Simulation summary

Calculations on Ir1 Li2 Pd1 Sc2 Sn2 (P-4m2, No. 115) with DFT-r2SCAN yield a first-neighbor distance r(Li–Sc) of 2.78 Å, a first-neighbor distance r(Sc–Ir) of 2.78 Å, a first-neighbor distance r(Li–Sn) of 2.80 Å and a first-neighbor distance r(Pd–Sn) of 2.81 Å.
Calculations on Cs4Au6Se5 (P31m) with r²SCAN+rVV10 yield an E_form of -0.70 eV atom⁻¹.